DFT results

Calculations on Cs₄AgCu₄ZnHf₂F₂₄ in C2/m with r2SCAN+U yield a highest magnetic moment on any atom of 0.79 μ_B, a saturation magnetic polarisation J_s of 0.00 T and an E(lowest non-FM order) − E(FM) of -27 meV per magnetic atom.
Calculations on LaCu2InO5 in P21/m with r²SCAN yield a density ρ of 6.77 g/cm3, an E_hull (compound itself excluded from the hull) of 115 meV/atom and a cohesive energy per atom of 4.93 eV per atom.
With r²SCAN, we obtain for YCoSn in P4/nmm a net magnetization of 0.00 μ_B/atom.
With r²SCAN, we obtain for the (0001) surface of LiSbN2 in R-3m a specific surface energy of 0.88 J m⁻².
With r²SCAN, we obtain for LaHfO in P-3 an enthalpy of formation of -1.95 eV per atom.
Calculations on Zn₄O₂NF in Pc with r²SCAN yield a net magnetization of 0.00 μ_B/atom.
Calculations on the (111) facet of V₇Tc₇Ni₃Al₄B₁₄ in Amm2 (no spin) with GGA-PBEsol yield a specific surface energy of 2.63 J m⁻².
With r²SCAN, we obtain for Ga₇Al₄As₁₁ in P3m1 a density ρ of 4.70 g/cm3, an E_hull (compound itself excluded from the hull) of 1 meV/atom and a cohesive energy per atom of 3.51 eV per atom.